Computed values

crystal  symmetry  functional  a-axis lattice constant [angstrom]  lattice parameter c [angstrom]  calculated density [g/cm³]  mean distance to the closest neighbouring atom [angstrom]
CCrGaV  P6$_{3}$mc  r²SCAN  2.896  12.52  6.744  2.139